DFT results

Within PET-OMAD-S (machine-learned potential), Sr<sub>5</sub>Ca<sub>2</sub> (space group C2/c, no. 15) (remark: without LO-TO splitting) is found to have a highest phonon wavenumber at q = 0 (without LO–TO splitting) of 120 1/cm.
Within PET-OMat-S (machine-learned potential), Pt4NiCu4 (space group I4/mmm) (remark: without LO-TO splitting) is found to have a highest phonon wavenumber at q = 0 (without LO–TO splitting) of 203 1/cm.